First-principles data

We ran hybrid DFT (HSE06) on Ge₅Si (P3m1, trigonal) (biaxial ε∥ = +1%, (0001) plane) and found that its calculated bandgap is 0.61 eV.